DFT results

Crystal  System  Method  Remark  Arrhenius activation energy of the reaction from the adsorbed state (250 °C) [eV]  Log10 of the rate constant of the reaction from the adsorbed state in s⁻¹ (250 °C)  Log10 of the forward rate per site in s⁻¹, ignoring the reverse reaction (250 °C)
bare W(110)  reaction HfCp2Me2 → Hf(C5H5)2Me* + Me* (HfCp2Me2 = bis(cyclopentadienyl)dimethylhafnium) at a full inhibitor layer of (dimethylamino)trimethylsilane (bound by SiMe3(NMe2) → SiC5H14N* + ½ H2; 2.0 per nm²), 1.48 nm² cell, gas at 10 Pa  transition-state theory on optB88-vdW//r²SCAN+rVV10  not checked against measurements; the inhibitors move aside, over an unknown barrier; with estimated vibrations  1.65  -5.8  -12.8